* Ga₃PAs₂ (space group Cc), +0.75% biaxial strain in the (010) plane: GLLB-SC CBM effective mass 0.07 m0
* Hf3Nb5C2N6 (space group Amm2), -1% biaxial strain in the (001) plane: DFT (PBE) atomic volume 11 A^3/atom